Computed values

According to r²SCAN on HSE06 geometries, Mn on Ga's site in InGaZnO4 (P2/m) (Ga and Zn ordered in rows, charge -1, spin 5/2, about Cs symmetry) has a combined contribution of all gallium atoms to the net spin magnetisation of 0.02 electrons, a combined contribution of all indium atoms to the net spin magnetisation of 0.01 electrons, a combined contribution of all manganese atoms to the net spin magnetisation of 4.57 electrons, a combined contribution of all oxygen atoms to the net spin magnetisation of 0.37 electrons and a combined contribution of all zinc atoms to the net spin magnetisation of 0.03 electrons.
According to harmonic transition-state theory on rev-vdW-DF2, the C54-TiSi2(111) surface step Si3H8(a) → SiH3SiH2SiH2(a) + H(a) (Si-terminated, 3.7 N(CH3)2/nm² preadsorbed) (simulation cell of 1.36 nm² in the surface plane) (remark: this method missed its lab check on clean surfaces' barriers; an adsorbed state may be short-lived; it may split as it lands; the surface itself rearranges; the layer rearranges into a higher form than its reference, and a lower one may exist) has a log10 of the forward rate constant in s⁻¹ at 200 °C of 2.4, a log10 of the forward rate constant in s⁻¹ at 300 °C of 3.8 and a log10 of the forward rate constant in s⁻¹ at 400 °C of 4.8.
According to RPBE//rev-vdW-DF2, cleavage of bromine from surface-bound SiHBr2, with SiHBr and Br both staying adsorbed, on Mo5Si3(110) terminated by silicon (remark: not checked against measurements) has an energy of reaction with all species adsorbed separately of -0.26 eV.
At the r²SCAN on HSE06 geometries level, an Os-on-Mg substitution (Os_Mg) in cubic MgO (magnesium oxide) (Fm-3m, No. 225) (charge -1, spin 1/2, about D4h symmetry, nucleus: Mg with 6 O at 2.07 to 2.16 Å, 2.94 Å from the atom with the most spin, mean of 8 alike) shows a ²⁵Mg NQCC of 2.71 MHz and a Voronoi spin population of the atom of 0.003 electrons.
According to PBE0-D3(BJ) on r²SCAN+rVV10 geometries, one Kr atom in Ga2O3 with an amorphous structure (remark: not checked against measurements; a learned potential made the glass; in some cells a lower path may be missing, or the barrier is only a lower bound for its path) has a median permeation activation energy EP (5 cells, maximum along the most favorable pathway through the glass, measured from the free gas) of 4.78 eV and an activation energy for diffusion, from the most stable site to the top of the easiest path through the glass (median of 5 cells) of 3.52 eV.
According to r²SCAN, an Os-on-Ti substitution (Os_Ti) in rutile (titanium dioxide) (overall spin moment 2 μB when the defect charge is 0, 1 μB when it is -1) (remark: depends on the cell's size; this method missed its lab check) has a (0/-1) CTL above the VBM of 1.98 eV and a (0/-1) CTL below the CBM of 0.24 eV.
At the HSE06 level, a complex of an Al-on-Zr substitution and a Sc-on-Zr substitution (Al_Zr–Sc_Zr) in monoclinic zirconia (charge -1, spin 1/2, about C1 symmetry, nucleus: Zr with 7 O at 2.05 to 2.30 Å, 4.76 Å from the atom with the most spin) (remark: this charge is never the stable one; the isotropic part lacks core polarization) shows a Zr-91 spin-dipolar hyperfine constant A_dip (A∥ = A_iso + 2A_dip) of -0.46 MHz.
At the r²SCAN with half a core hole level, an O atom (neighbours Ga at 1.84 Å (which has 4 O), In at 2.08 Å (5 O), In at 2.19 Å (5 O); 2.13 Å from the defect) at an O vacancy (charge +2; the missing O was bonded to 2 In and 1 Ga; nearest metals Ga at 2.0 Å, In at 2.3 Å, In at 2.6 Å, Ga at 2.9 Å and Ga at 3.7 Å) in amorphous In-Ga oxide (In:Ga = 2:1) (1 eV broadening, energy scale calibrated to ZnO's measured peak) (remark: such values missed their lab check; a learned potential made the glass) shows an onset energy of the oxygen K-edge NEXAFS spectrum at the 0.25 Mb level of 531.59 eV, a centroid energy of the O K-edge absorption spectrum between 528 and 548 eV of 538.52 eV, an E_peak (O K-edge XAS, peak 1 of 3) of 534.8 eV, an O K-edge absorption peak energy (2nd of 3 peaks) of 537.6 eV and an O K-edge absorption peak energy (3rd of 3 peaks) of 543.8 eV.
At the r²SCAN+rVV10 level, a surface Ta atom (bonded to 10 Ta, and to Ti of the adsorbate; 0.3 Å below the adsorbate-free surface's top heavy atom) beside the adsorbed product of the step TiCl3* → TiCl2* + Cl* (earlier: TiCl4 dissociates at its bond to Cl) on adsorbate-free Ta (110) facet (surface coverage 0.81 nm⁻²) (remark: may be in another magnetic state; the product may have lower forms) shows a min. Ta-Ta bond distance of 2.65 Å, a maximum Ta–Ta bond length of 3.27 Å and a r(Ta_surf–Ti_ads) of 2.40 Å.
At the r²SCAN+rVV10 level, the etch step (*Ge)SiBr3 + HCl(g) → *GeH + SiBr3Cl(g) (HCl breaking the last Si-Ge back bond) on Ge(111) with a monolayer of H (one on each outermost Ge atom) (periodic slab with a lateral area of 1.25 nm²) (remark: its k-points omit Γ, so the gap may be too wide) shows a vacuum-aligned lowest unoccupied level of the product slab, free of gaseous products of -3.20 eV.
At the r²SCAN level, a vacancy of O next to interstitial H in monoclinic HfO2 (P21/c) (on the O site with 4 Hf neighbours at a mean 2.20 Å, net spin 0 μB at charge -1 and 1 μB at charge -2) (remark: from an extrapolated curve; such values missed their lab check) shows a structural relaxation energy of the q = -2 state from the atomic positions of the q = -1 state of 0.62 eV and a Huang–Rhys factor in charge state -2, starting from the geometry of charge state -1 of 16.
At the PBEsol on HSE06 geometries level, a Re-on-Si substitution (Re_Si) in 4H-silicon carbide (P63mc, No. 186) (4H polytype, charge +2, spin 1/2, on the quasi-cubic site of Si, about C1 symmetry, nucleus: Si with 4 C at 1.87 to 1.92 Å, 3.17 Å from the atom with the most spin) shows a Voronoi spin population of the atom of 0.027 electrons.
At the PBE0-D3(BJ) level, the gas-phase reaction CH2CCHNH2 → CH2CCNH + H2 (remark: not checked against measurements) shows a molar reaction enthalpy at 298 K of 148.6 kJ/mol and an entropy change on reaction at a temperature of 298 K and a pressure of 1 bar of 115 J/(mol K).
At the PBEsol level, cubic zinc-blende GaN with 8.33% of the cations substituted by Be and 8.33% by Si (zero stress, one Ga40Be4Si4N48 special quasirandom structure (SQS)) (remark: not checked against measurements) shows a relative energy with respect to the wurtzite phase of -10.5 meV per formula unit.
At the ωB97M-V/SMD//B3LYP-D4 level, the intermediate (INT) along the aqueous-phase pathway for Ge–O bond breaking by F⁻ in the Ge(OH)3-OGe(OH)3 cluster model of GeO2 (1 further explicit water, etchant at 1 mol/L, associative path; at this point: adduct) shows a Ge-O WBO (bond to leaving group) of 0.58, an IAO-derived charge of the germanium center of 1.76 e, an IAO atomic charge on the departing O atom of -0.98 e and a WBI of the newly formed Ge–F bond of 0.47.
At the CCSD(T) with measured sublimation enthalpies level, the reaction Cu(hfac)(vtms)(g) + 18/5 H2O(g) → Cu(s) + vtms(g) + 14/5 CO2(g) + 11/10 C2H2(g) + 6 HF(g) (hfac: hexafluoroacetylacetonate, vtms: vinyltrimethylsilane, SiC5H12) shows a change in enthalpy on reaction, ΔH, at 298 K of 0.26 eV.